Q: What does LAK on r2SCAN geometries give for heavily Zn-doped GaAlAs2 (P-4m2) with 3.12% substitution on the Ga sublattice (3.4×10²⁰ cm⁻³) (chemically ordered alloy, periodic neutral impurities, r2SCAN lattice of the undoped host, spin-orbit coupling neglected) (remark: not checked against measurements)?
A: The energy of the Γ valley above the CBM (undoped) is 0.144 eV, the doping shift ΔEΓ − ΔEc of the CB valley at Γ relative to the band edge is -0.002 eV, the Γ→M conduction valley energy at fraction 0.94 relative to the conduction band edge (undoped host) is 0.248 eV and the doping-induced change in the energy of the conduction valley at 0.94 of the way along Γ→M relative to the CBM is -0.005 eV.

Q: What does r²SCAN give for GaAlAs2 (P-4m2) with Cd on 6.25% of the Ga sites (6.8×10²⁰ cm⁻³) (ordered alloy, periodic array of neutral dopants, at the undoped r2SCAN lattice, no spin-orbit coupling) (remark: not checked against measurements)?
A: The energy of the Γ valley above the CBM (undoped) is 0.074 eV, the doping shift ΔEΓ − ΔEc of the CB valley at Γ relative to the band edge is 0.034 eV, the Γ→M conduction valley energy at fraction 0.94 relative to the conduction band edge (undoped host) is 0.304 eV and the doping-induced change in the energy of the conduction valley at 0.94 of the way along Γ→M relative to the CBM is -0.003 eV.

Task: estimate the r²SCAN result for GaAlAs2 (P-4m2) containing 1.4×10²¹ Se atoms/cm³ in place of 6.25% of the As atoms (chemically ordered alloy, periodic neutral impurities, r2SCAN lattice of the undoped host, spin-orbit coupling neglected) (remark: not checked against measurements).
Answer: energy of the Γ valley above the CBM (undoped) 0.074 eV, doping shift ΔEΓ − ΔEc of the CB valley at Γ relative to the band edge -0.056 eV, Γ→M conduction valley energy at fraction 0.94 relative to the conduction band edge (undoped host) 0.303 eV and doping-induced change in the energy of the conduction valley at 0.94 of the way along Γ→M relative to the CBM 0.032 eV

Task: estimate the TASK on r2SCAN geometries result for heavily S-doped GaAlAs2 (P-4m2) with 3.12% substitution on the As sublattice (6.8×10²⁰ cm⁻³) (chemically ordered alloy, periodic neutral impurities, r2SCAN lattice of the undoped host, spin-orbit coupling neglected) (remark: not checked against measurements).
Answer: energy of the Γ valley above the CBM (undoped) 0.160 eV, doping shift ΔEΓ − ΔEc of the CB valley at Γ relative to the band edge -0.012 eV, Γ→M conduction valley energy at fraction 0.94 relative to the conduction band edge (undoped host) 0.352 eV and doping-induced change in the energy of the conduction valley at 0.94 of the way along Γ→M relative to the CBM 0.034 eV

Q: What does TASK on r2SCAN geometries give for heavily Mg-doped GaAlAs2 (P-4m2) with 3.12% substitution on the Ga sublattice (3.4×10²⁰ cm⁻³) (chemically ordered alloy, periodic neutral impurities, r2SCAN lattice of the undoped host, spin-orbit coupling neglected) (remark: not checked against measurements)?
A: The energy of the Γ valley above the CBM (undoped) is 0.161 eV, the doping shift ΔEΓ − ΔEc of the CB valley at Γ relative to the band edge is -0.003 eV, the Γ→M conduction valley energy at fraction 0.94 relative to the conduction band edge (undoped host) is 0.354 eV and the doping-induced change in the energy of the conduction valley at 0.94 of the way along Γ→M relative to the CBM is -0.017 eV.

Q: What does r²SCAN give for heavily Mg-doped GaAlAs2 (P-4m2) with 3.12% substitution on the Al sublattice (3.4×10²⁰ cm⁻³) (chemically ordered alloy, periodic neutral impurities, r2SCAN lattice of the undoped host, spin-orbit coupling neglected) (remark: not checked against measurements)?
A: The energy of the Γ valley above the CBM (undoped) is 0.074 eV, the doping shift ΔEΓ − ΔEc of the CB valley at Γ relative to the band edge is -0.003 eV, the Γ→M conduction valley energy at fraction 0.94 relative to the conduction band edge (undoped host) is 0.304 eV and the doping-induced change in the energy of the conduction valley at 0.94 of the way along Γ→M relative to the CBM is 0.005 eV.